Computed values

A (11-20) film of AlGa3PSb3 (thickness t ≈ 8 Å (ordered-cell indices)) was studied in hybrid DFT (HSE06) (remark: doubtful: this k-mesh is coarse for a metal), where its ionization energy equals 5.20 eV.
The point defect Nb_Te in Ba2CuO6Te (space group I4/mmm) (1-in-4 replacement) was studied in DFT (PBEsol) (remark: doubtful: two programs disagree under PBEsol), where its spin polarisation near the Fermi level equals -30.97 %.
Within DFT (PBEsol), CdCoMnSi (space group P4mm) is found to have a lowest optical phonon at the zone centre (negative if imaginary) of 110.8 cm⁻¹.
As substituting for Se (next to 1 V and 2 Zr) in ZrVSe4 (space group P2/m) (12.5% As) was studied in DFT (r2SCAN), where its density of states within about 0.4 eV of the Fermi level equals 0.404 states/eV per atom, its spin polarisation near the Fermi level equals 50.22 %, its net spin moment of the cell equals 1.464 μB and its largest spin moment on one atom equals 1.472 μB.